Simulation summary

compound & symmetry & case & theory & result \\
\hline
NbS2 & P-3m1 & at the lattice parameters of PtS2 & MS2 & electronic DOS in a window of about ±0.2 eV centered on the Fermi energy 0.870 states/eV per atom; mean Fermi velocity ⟨v_F⟩ 3.316 10⁵ m/s \\
Ti2WCN2 & Imm2 & - & LDA & electronic DOS in a window of about ±0.2 eV centered on the Fermi energy 0.403 states/eV per atom \\
Ge3Sn & P-6m2 & - & LDA & electronic DOS in a window of about ±0.2 eV centered on the Fermi energy 0.458 states/eV per atom \\
Li2Fe2PAs & P4mm & biaxial ε_∥ = +3%, (110) plane & PBE & electronic DOS in a window of about ±0.2 eV centered on the Fermi energy 0.567 states/eV per atom \\
PdNi3Ge4 & Pm & - & PBEsol & electronic DOS in a window of about ±0.2 eV centered on the Fermi energy 0.318 states/eV per atom \\
Ru2CuNi & Pmmm & +3% biaxial strain in the (001) plane & PBEsol & electronic DOS in a window of about ±0.2 eV centered on the Fermi energy 1.094 states/eV per atom; mean Fermi velocity ⟨v_F⟩ 3.445 10⁵ m/s; E_strain 15.45 meV/atom; average in-plane normal stress (+ tensile, − compressive) 7.621 GPa \\
Hg2SSe & R-3m & - & r²SCAN & electronic DOS in a window of about ±0.2 eV centered on the Fermi energy 0.436 states/eV per atom; mean Fermi velocity ⟨v_F⟩ 4.968 10⁵ m/s \\
Ni4As3Bi & Pmm2 & - & PBE & electronic DOS in a window of about ±0.2 eV centered on the Fermi energy 0.634 states/eV per atom \\